Calculated properties

Calculations on the (100) surface of ZrCoH3 in Cmcm (7.1 Å film) with PBE yield a density of electronic states g(E) within roughly 0.2 eV on either side of the Fermi level of 0.427 states/eV per atom, a spin polarisation near the Fermi level of 27.42 % and a max. atomic spin moment ms of 0.746 μB.